Compound, Symmetry, System, Method, Remark, Total energy with respect to the P-6m2 configuration with 0% unlike-atom pairs [meV/atom]
Cs2AgAuS2, #51, -, HISS+SOC, doubtful: it includes the strain energy of another functional's geometry, -1.164
Cs2Zn2SbP, #187, "P-6m2 ordering, 50% unlike pairs", DFT-PBEsol, -, -29.47
ordered W0.5Mo0.5S2, #187, "P-6m2 ordering, 50% unlike pairs", HSE06+D3, -, -2.529
K2AgAuS2, #59, -, PET-OMat-S (machine-learned potential), -, 5.585